Simulation summary

With GGA-PBE, we obtain for a neutral In monovacancy (V_In) (next to 2 Ag and 2 As) in Ag2In2AsBr (space group Pmn2_1, no. 31) (24-atom supercell, elemental reference states) (remark: doubtful: it includes the strain energy of another functional's geometry) a formation energy of 0.06 eV.